Relaxed structures from a DFT study of the aqueous equilibrium [Sb(OH)6]⁻ + C2H2O4 ⇌ [Sb(C2O4)(OH)4]⁻ + 2 H2O; ligand, in any protonation state: oxalate

They can include metastable forms and fragments. Learned potentials proposed many of the starting structures.

A dissolved species (2 C, 4 H, 8 O and 1 Sb atoms, charge -1, singlet), relaxed in B3LYP-D4 in a continuum of water:
15
pbc="F F F"
Sb 0.491 -0.083 0.481
O -1.182 -1.069 -0.343
C -1.817 -0.448 -1.292
O -2.797 -0.882 -1.874
C -1.225 0.95 -1.663
O -0.178 1.293 -0.973
O -1.736 1.63 -2.536
O 1.613 -0.786 -1.002
O 0.916 -1.68 1.573
O 1.848 1.212 1.116
O -0.833 0.657 1.766
H 0.484 -1.62 2.442
H 2.139 -1.543 -0.695
H -0.397 1.272 2.38
H 2.676 1.097 0.619

A dissolved species (2 C, 4 H, 8 O and 1 Sb atoms, charge -1, singlet), relaxed in B3LYP-D4 in a continuum of water:
15
pbc="F F F"
Sb 0.632 0.242 0.133
O -0.448 -0.839 -1.32
C -1.707 -1.048 -1.077
O -2.467 -1.655 -1.812
C -2.214 -0.452 0.276
O -1.302 0.162 0.97
O -3.379 -0.576 0.613
O 0.083 1.826 -0.936
O 1.237 1.427 1.599
O 2.316 -0.059 -0.865
O 0.922 -1.445 1.147
H 0.44 2.638 -0.539
H 1.607 0.898 2.327
H 2.456 0.655 -1.511
H 1.824 -1.774 0.995

A dissolved species (2 C, 4 H, 8 O and 1 Sb atoms, charge -1, singlet), relaxed in B3LYP-D4 in a continuum of water:
15
pbc="F F F"
Sb -0.614 0.045 -0.348
O 0.632 1.127 0.973
C 1.839 0.676 1.137
O 2.683 1.186 1.855
C 2.164 -0.617 0.322
O 1.186 -1.05 -0.415
O 3.261 -1.144 0.403
O -1.117 -0.952 1.304
O -2.043 1.405 -0.169
O 0.178 1.06 -1.858
O -1.436 -1.216 -1.635
H -1.857 -1.559 1.133
H -2.599 1.209 0.604
H -0.408 1.79 -2.12
H -1.871 -1.961 -1.187

A dissolved species (2 C, 4 H, 8 O and 1 Sb atoms, charge -1, singlet), relaxed in B3LYP-D4 in a continuum of water:
15
pbc="F F F"
Sb -0.354 0.081 0.558
O 1.649 -0.277 0.062
C 1.948 -0.247 -1.205
O 3.063 -0.435 -1.658
C 0.741 0.054 -2.154
O -0.392 0.241 -1.548
O 0.902 0.1 -3.362
O 0.197 1.991 0.637
O -2.3 0.462 0.493
O -0.006 -0.065 2.502
O -0.565 -1.89 0.335
H -0.592 2.554 0.717
H -2.653 0.543 1.395
H -0.134 -0.985 2.79
H -1.503 -2.127 0.437

A dissolved species with 12 outer waters (2 C, 28 H, 20 O and 1 Sb atoms, charge -1, singlet), relaxed in B3LYP-D4 in a continuum of water:
51
pbc="F F F"
Sb 0.555 0.597 0.03
O -0.976 -0.483 -0.989
C -1.452 0.057 -2.066
O -2.322 -0.441 -2.764
C -0.817 1.431 -2.43
O 0.123 1.823 -1.631
O -1.211 2.057 -3.404
O 1.853 -0.381 -1.145
O 0.784 -0.82 1.397
O 1.904 1.922 0.594
O -0.907 1.555 0.944
H 0.079 -0.874 2.1
H 1.805 -1.343 -0.95
H -0.757 1.597 1.932
H 2.811 1.558 0.446
O -1.021 -1.173 3.365
H -0.731 -1.869 3.974
H -1.778 -1.558 2.837
O 4.239 0.418 0.246
H 4.046 -0.032 1.099
H 3.637 -0.022 -0.387
O -0.57 1.558 3.621
H 0.414 1.641 3.654
H -0.749 0.596 3.696
O -3.416 0.459 0.714
H -2.519 0.872 0.774
H -3.97 0.977 1.317
O -3.442 0.462 -5.194
H -3.02 0.204 -4.348
H -4.029 -0.278 -5.408
O 1.41 -3.035 -0.041
H 1.226 -2.377 0.67
H 2.139 -3.583 0.287
O 2.166 1.881 3.38
H 2.056 2.033 2.413
H 2.6 1.004 3.401
O -1.426 -3.182 -0.358
H -0.494 -3.416 -0.176
H -1.348 -2.267 -0.697
O 1.347 -0.477 -3.879
H 0.577 -1.057 -3.973
H 1.495 -0.419 -2.908
O 3.221 -0.656 2.631
H 2.338 -0.815 2.214
H 3.464 -1.486 3.068
O -2.947 -2.071 1.741
H -3.17 -1.197 1.337
H -2.429 -2.543 1.05
O 0.03 4.55 -3.849
H -0.407 3.682 -3.707
H -0.41 4.921 -4.627
